Within r2SCAN with HSE06 band edges, O on S's site in CaZnOS (P63mc) (in the growth that favours it most) is found to have a formation energy (E<sub>F</sub> = E<sub>g</sub>/2) of 0.72 eV.
Antisite Ge on the Zn sublattice (Ge<sub>Zn</sub>) in melilite-type Ba<sub>2</sub>ZnGe<sub>2</sub>O<sub>7</sub> (at the allowed chemical potentials that minimize its formation energy) was studied in r2SCAN with HSE06 band edges (remark: further charges may be stable), where its formation energy (E<sub>F</sub> = E<sub>g</sub>/2) equals -0.71 eV.
Within r2SCAN with HSE06 band edges, W on Ta's site in Aurivillius-phase SrBi2Ta2O9 (Cmc21) (in the growth that favours it most) (remark: further charges may be stable) is found to have a formation energy (E<sub>F</sub> = E<sub>g</sub>/2) of -0.48 eV.
A La substitutional on Ba (La<sub>Ba</sub>) in rhombohedral barium metatitanate (at the allowed chemical potentials that minimize its formation energy) was studied in r2SCAN with HSE06 band edges (remark: further charges may be stable), where its formation energy (E<sub>F</sub> = E<sub>g</sub>/2) equals -1.40 eV.
An O substitutional on N (O<sub>N</sub>) in Ca<sub>3</sub>VN<sub>3</sub> (Cmcm) (8g site at (0.19, 0.62, 0.25), under growth conditions most favorable to the defect) was studied in r2SCAN with HSE06 band edges (remark: further charges may be stable), where its formation energy (E<sub>F</sub> = E<sub>g</sub>/2) equals 0.58 eV.
Within r2SCAN with HSE06 band edges, a native In interstitial (In<sub>i</sub>) in In<sub>3</sub>AlN<sub>4</sub> (Cm) (at the chemical potentials of the host's decomposition phases) (remark: further charges may be stable) is found to have a formation energy (E<sub>F</sub> = E<sub>g</sub>/2) of 2.02 eV.
Within r2SCAN with HSE06 band edges, a Cl substitutional on O (Cl<sub>O</sub>) in RbOH·H<sub>2</sub>O (Cmc2<sub>1</sub>) (4a (0, 0.16, 0.49), allowed μ<sub>i</sub> giving the lowest defect ΔH<sub>f</sub>) is found to have a formation energy (E<sub>F</sub> = E<sub>g</sub>/2) of 0.71 eV.
Within r2SCAN with HSE06 band edges, Mg on Ti's site in rutile TiO2 (P42/mnm) (in the growth that favours it most) (remark: further charges may be stable) is found to have a formation energy (E<sub>F</sub> = E<sub>g</sub>/2) of 0.73 eV.